{"compound": "ZnYAlSeTe3", "space_group": "P1, #1", "method": "PBEsol", "mass per unit volume [g cm⁻³]": 5.095, "average nearest-neighbor distance ⟨dNN⟩ [Å]": 2.548, "unit-cell parameter a [Å]": 5.665, "cell parameter along the b axis [Å]": 5.773, "c [Å]": 6.751, "average Y-site bond length (4 nearest neighbors) [Å]": 3.007}
{"compound": "Si5C3", "space_group": "P-4m2, #115", "method": "r2SCAN", "mass per unit volume [g cm⁻³]": 2.744, "average nearest-neighbor distance ⟨dNN⟩ [Å]": 2.015, "unit-cell parameter a [Å]": 3.290, "c [Å]": 9.866, "mean first-shell distance at the Si site [Å]": 2.169}
{"compound": "TiW2CrN4", "space_group": "P3m1, #156", "system": "P3m1 configuration, 4% heteroatomic pairs", "method": "r2SCAN", "mass per unit volume [g cm⁻³]": 10.95, "average nearest-neighbor distance ⟨dNN⟩ [Å]": 2.114, "unit-cell parameter a [Å]": 2.870, "c [Å]": 22.27}
{"compound": "Y3Pt2Hg3", "space_group": "P-62m, #189", "method": "r2SCAN", "mass per unit volume [g cm⁻³]": 11.40, "average nearest-neighbor distance ⟨dNN⟩ [Å]": 2.958, "unit-cell parameter a [Å]": 7.643, "c [Å]": 3.623, "average Hg-site bond length (12 nearest neighbors) [Å]": 3.260}